Simulation summary

Task: estimate the HSE result for the (100) surface of Al3As2Sb (Imm2) (4.1 Å thick layer).
Answer: computed energy gap 2.5 eV

Task: estimate the r²SCAN result for the (11-20) surface of GeSi2 (P3m1) (H-terminated 7.9 Å slab).
Answer: EA 3.3 eV

Task: estimate the GLLB-SC result for PbSnSTe (R3m).
Answer: reciprocal of the direction-averaged inverse hole effective mass 0.149 m_0

Q: What does GGA-PBE give for OsPtO4 (Cmmm)?
A: The mean atomic volume is 11 Å^3/atom.